Simulation summary

Formula & Symmetry & System & Method & Result \\
\hline
Zn4S2SeTe & P-4m2 & neutral S vacancy, 32-atom cell, from the pure elements & r2SCAN+rVV10 & formation energy E$_{f}$ 3.95 eV \\
monoclinic InGaSe$_{3}$ & P2$_{1}$/m & two-dimensional structure, 4-layer stack & r2SCAN+D3(BJ) & electron affinity (EA) 4.65 eV \\